DFT results

When RbPu$_3$F$_{10}$ (rubidium plutonium fluoride) (C2/m) is calculated with r2SCAN+U, the energy above hull is 41 meV/atom and the density is 7.47 g/cm³.

We ran r2SCAN+rVV10 on C$_{12}$H$_{13}$NO$_3$RuSi (P-1) and found that its electrons per atom (filled shells, Si 3p) is 1.6, its band centre from the valence band top (filled shells, Si 3p) is -3.49 eV, its electrons per atom (filled shells, C 2p) is 2.9, its band centre from the valence band top (filled shells, C 2p) is -4.99 eV, its electrons per atom (filled shells, O 2p) is 4.4 and its band centre from the valence band top (filled shells, O 2p) is -6.52 eV.